LDA on r2SCAN+rVV10 geometries run on slab model of the tetragonal Hf0.5Zr0.5O2 (100) surface (P42/nmc, free-standing, 8 cation layers), Miller indices referred to a 3.6 × 3.6 × 5.2 Å cell, alternating Hf and Zr planes, 1 O replaced by NH per 37 Å² cell on each surface (remark: not checked against measurements; the bare film is only metastable; it may have no barrier to the lower form; only metastable) finished: surface functionalization energy per O replaced by NH (from the bare film, reactant NH3, byproduct H2O, negative if downhill) = 0.686 eV
one-shot HSE06 on r2SCAN+rVV10 orbitals and geometries run on unsupported (100) nanosheet comprising 6 cationic layers of orthorhombic Pca21-ZrO2, polar axis: c, surface substitution: one O by 2 Cl, substitutions per face: 1, cell area: 26 Å² (remark: not checked against measurements; the bare film is only metastable) finished: reaction energy ΔEr of the pristine film with HCl, releasing H2O, per O replaced by 2 Cl (negative if favourable) = -0.699 eV, ionization energy shift with respect to the bare film (referenced to the bulk band edge, average of both faces) = 0.75 eV